| Formula | Symmetry | System | Method | Remark | Result |
|---|---|---|---|---|---|
| elementary step N<sub>2</sub>H<sub>4</sub>* → 2NH<sub>2</sub>* on the Ru(10-11) surface | - | - | harmonic transition-state theory on rev-vdW-DF2 | this method missed its lab check on barriers | 200 °C forward rate constant, log10(k/s⁻¹) 10.0; 300 °C forward rate constant, log10(k/s⁻¹) 10.5; 400 °C forward rate constant, log10(k/s⁻¹) 10.9; log10 of the reverse reaction rate per site in s⁻¹ at unit coverages and 300 °C -8.3; log10 γ at 300 °C, γ = reaction probability per gas-surface collision 0.0 |
| diamond cubic Si | Fd-3m | N on Si's site next to interstitial O, charge 0, spin 1/2, about C1 symmetry, nucleus: Si with 4 Si at 2.35 to 2.36 Å, 3.72 Å from the atom with the most spin | r²SCAN on HSE06 geometries | - | net spin within the atom's Voronoi cell 0.035 electrons |
| one Ag atom on free-standing monolayer 1H-MoS2 with one S vacancy in the upper face | - | - | rev-vdW-DF2 on r²SCAN+rVV10 geometries | not checked against measurements | penetration barrier from above, relative to the landing site 6.09 eV; Ea for penetration of the sheet from below, from the landing site 4.66 eV |
| trigonal lithium niobate | - | carbon dopant on a niobium site | DD-RSH-CAM | - | nearest-neighbour C–O distance, charge state +3 1.24 Å; C dopant offset from the lattice site at q = +3 1.28 Å; nearest-neighbour C–O distance, charge state +2 1.24 Å; C dopant offset from the lattice site at q = +2 1.28 Å; nearest-neighbour C–O distance, charge state -1 1.28 Å; C dopant offset from the lattice site at q = -1 1.05 Å |